| crystal | space group | system | lab value | functional | remark | surface energy [J/m²] |
|---|---|---|---|---|---|---|
| (11-20)-oriented trigonal LuF3 surface | P-3m1 | film thickness 3.9 Å | - | PET-MAD-S 1.6 (machine-learned potential) | - | 0.29 |
| CoPd2Ni2 | I4mm | (110) surface, 5.6 Å film | - | DFT-PBEsol | - | 2.22 |
| (100)-oriented orthorhombic ZrTiO4 surface | Pmn2_1 | film thickness 7.8 Å | - | rigid-ion Morse (force field) | - | 0.90 |
| (110)-oriented tetragonal CrS2 surface | I-42d | film thickness 5.4 Å | - | PET-OMat-S (machine-learned potential) | doubtful: the cells may differ in a second way, such as a distortion that only some of them made, so their differences needn't come from the stated change | -0.07 |
| (010)-oriented orthorhombic CoCuSi2 surface | Pmc2_1 | film thickness 17.3 Å | - | DFT-PBE | - | 1.58 |
| (0001)-oriented rhombohedral Bi surface | - | film thickness 15.5 Å | Bi (phase not stated): mean surface energy = 0.5 J/m² (513 K) | DFT (LDA) | doubtful: it includes the strain energy of another functional's geometry | 0.32 |
| (10-10)-oriented trigonal Pb2SnSeTe2 surface | P-3m1 | film thickness 15.7 Å | - | DFT (LDA) | - | 0.47 |
| (11-20)-oriented rhombohedral ScAlO3 surface | R3c | film thickness 10.2 Å | - | SevenNet-l3i5 (machine-learned potential) | - | 1.44 |
| NiCu | C2/m | (110) surface, 7.1 Å film | - | MEAM (force field) | - | 1.76 |
| (0001)-oriented D019 NbCo3 surface | - | film thickness 8.3 Å | - | MACE-MPA-0 (machine-learned potential) | - | 2.16 |
| (110)-oriented monoclinic LiPS3 surface | C2/m | film thickness 16.9 Å | - | vdW-DF2 | doubtful: it includes the strain energy of another functional's geometry | 0.25 |
| (001)-oriented orthorhombic TaW2 surface | Fmmm | film thickness 13.5 Å | - | PET-MAD-S 1.6 (machine-learned potential) | - | 3.50 |
| (11-20)-oriented rhombohedral ScZnAlO4 surface | R3m | film thickness 6.4 Å | - | DFT-PBEsol | - | 1.20 |
| dhcp Al | P63/mmc | (10-10) surface, 9.9 Å film | Al (Fm-3m): mean surface energy = 1.1 J/m² (300 K, approximate) | PET-OMAD-S (machine-learned potential) | - | 0.97 |
| (11-20)-oriented trigonal Al2PAs surface | P3m1 | film thickness 6.0 Å | - | MACE-MPA-0 (machine-learned potential) | - | 0.66 |
| (100)-oriented orthorhombic SnSi2CGe2 surface | Imm2 | film thickness 3.8 Å | - | DFT (LDA) | - | 1.00 |
| (110)-oriented cubic Na2PtH6 surface | Fm-3m | film thickness 10.2 Å | - | TPSS | doubtful: it includes the strain energy of another functional's geometry | 0.24 |
| (010)-oriented orthorhombic TiWAl4 surface | Amm2 | film thickness 7.6 Å | - | DFT-PBEsol | - | 1.91 |
| AlB2-type HfB2 | P6/mmm | (11-20) surface, 6.3 Å film | - | DFT (LDA) | doubtful: it includes the strain energy of another functional's geometry | 4.15 |
| (001)-oriented orthorhombic TiMo2Si6 surface | C222 | film thickness 6.5 Å | - | DFT-PBEsol | - | 2.34 |
| rock-salt ZrN | Fm-3m | (110) surface, 9.8 Å film | - | DFT-PBEsol | doubtful: it includes the strain energy of another functional's geometry | 2.82 |
| SrAl2Si2 | P-3m1 | (11-20) surface, 8.4 Å film | - | PET-OMAD-S (machine-learned potential) | - | 0.91 |
| InGaAl2N4 | P3m1 | (11-20) surface, 4.9 Å film | - | MACE-MPA-0 (machine-learned potential) | - | 1.61 |
| (10-10)-oriented hexagonal Mg2Sc surface | P6_3/mmc | film thickness 8.3 Å | - | PET-OMAD-S (machine-learned potential) | - | 0.86 |
| rock-salt SnTe | Fm-3m | (110) surface, 6.8 Å film | - | DFT (LDA) | doubtful: it includes the strain energy of another functional's geometry | 0.62 |
| thorite (ThSiO4) | - | (110) facet, film thickness 10.1 Å | - | MACE-MPA-0 (machine-learned potential) | - | 1.11 |
| (10-11)-oriented rhombohedral CdAl4 surface | R-3m | film thickness 10.0 Å | - | SevenNet-0 (machine-learned potential) | - | 0.49 |
| (11-20)-oriented rhombohedral CaGa2As2 surface | R-3m | film thickness 4.0 Å | - | DFT-PBEsol | doubtful: it includes the strain energy of another functional's geometry | 0.69 |
| (010)-oriented monoclinic W3Ge2Si4 surface | C2/m | film thickness 9.2 Å | - | RPBE | doubtful: it includes the strain energy of another functional's geometry | 1.86 |
| (010)-oriented orthorhombic Na2MnCl4 surface | Pbam | film thickness 6.0 Å | - | DFT-PBE | - | 0.22 |
| (110)-oriented orthorhombic CuSn4 surface | Ccce | film thickness 5.6 Å | - | revPBE | doubtful: it includes the strain energy of another functional's geometry | 0.26 |
| (10-10)-oriented trigonal Fe2Ni surface | P-3m1 | film thickness 10.5 Å | - | DFT-PBEsol | doubtful: it includes the strain energy of another functional's geometry | 2.51 |